DFT results

We ran r²SCAN+rVV10 on the reaction O-H* + O-La(OH)2* → (O)2La(OH)* + H2O (condensation; following O-H* + LaCp3 → O-La(C5H5)2* + CpH and then O-La(C5H5)2* + H2O → O-La(C5H5)(OH)* + CpH and then O-La(C5H5)(OH)* + H2O → O-La(OH)2* + CpH; the grafted La is bonded to one O and two OH of the surface) on hydroxylated α-Al₂O₃(0001), with 15.3 bridging OH per nm² (computational cell spanning 1.37 nm^2) and found that its TS bond length of the new H-O bond is 1.12 angstrom, its TS bond length of the new La-O bond is 2.48 angstrom, its saddle-point distance R(O···H) of the bond broken in the reaction is 1.35 angstrom, its saddle-point distance R(La···O) of the bond broken in the reaction is 2.53 angstrom and its lower bound on the magnitude of the TS imaginary frequency is 251 1/cm.
We ran r²SCAN+rVV10 on the reaction OH* + tBuOH → OtBu* + H2O (surface group's replacement) on (1̄11) surface of monoclinic HfO₂, hydroxylated with 2.3 terminal and 2.3 bridging OH per nm² (computational cell spanning 1.31 nm^2) and found that its TS bond length of the new H-O bond is 1.13 angstrom, its TS bond length of the new Hf-O bond is 2.20 angstrom, its saddle-point distance R(O···H) of the bond broken in the reaction is 1.35 angstrom, its saddle-point distance R(Hf···O) of the bond broken in the reaction is 2.18 angstrom and its lower bound on the magnitude of the TS imaginary frequency is 238 1/cm.